Computed values

formula, case, theory, remark, "film–electrode spacing, measured from the outermost cations to the first electrode plane [angstrom]", Δz_buckling (first electrode layer) [angstrom], Bader charge per unit area of the electrode half nearer the interface [e/nm²], average Bader charge of the film's outermost O atoms [e], maximum protrusion of film oxygen beyond the film's outermost cations [angstrom]
a shorted capacitor of tetragonal (P4mm) PbTiO3 (001) between VN(001) electrodes, "16 cation planes thick, ending in TiO2 below and PbO above, rock-salt VN strained to fit the film, abrupt single-domain model, polarized away from the top interface, at the interface that the polarization points away from", r2SCAN+rVV10, not checked against measurements; the electrode is strained by up to 5.3%, 2.92, 0.82, 4.42, -1.11, 0.71